amorphous In-Zn mixed oxide with a molar In-to-Zn ratio of 1:3, O atom (bonded to 2 In and 2 Zn; 3.66 Å from the defect) at an O vacancy holding one H (charge +1; as H on metal; the missing O was bonded to 1 In and 3 Zn; nearest metals Zn at 1.7 Å, Zn at 2.2 Å, In at 2.2 Å, Zn at 2.5 Å and Zn at 3.2 Å); LAK on r2SCAN geometries (remark: such values missed their lab check; a learned potential made the glass); quadrupole coupling C_Q of ¹⁷O: -1.84 MHz
amorphous In-Ga-Zn oxide (In:Ga:Zn = 2:1:1), O atom (bonded to 3 In; 2.99 Å from the defect) at an O vacancy holding two H (charge 0; as two H on metals; the missing O was bonded to 3 In; nearest metals In at 1.9 Å, In at 2.1 Å, In at 2.3 Å, In at 3.1 Å and Ga at 3.4 Å); r²SCAN (remark: such values missed their lab check; a learned potential made the glass); quadrupole coupling C_Q of ¹⁷O: 4.08 MHz; field-gradient asymmetry η: 0.32